{"compound": "W(110) (clean) vs. a-SiO2 (4.1 OH nm⁻²)", "system": "initial uptake of tetrakis(dimethylamido)zirconium after the inhibitor aniline (100 Pa; a full layer wherever it stays), at 10 Pa precursor", "method": "transition-state theory on rev-vdW-DF2//r2SCAN+rVV10 (no better than guessing on published processes)", "remark": "this method missed its lab check on sticking probabilities; first steps on ideal surfaces, not a film's selectivity; one patch of a glass that a learned potential made; the slab has a lower form; this approach missed its lab check on selectivity; uptake on SiO2 may be too high; uptake on W(110) is rough", "log10 of the uptake rate on W(110) over that on SiO2 (150 °C)": -6.3, "log10 of the uptake rate on W(110) over that on SiO2 (250 °C)": -7.2, "log10 of the uptake rate on W(110) over that on SiO2 (350 °C)": -7.8}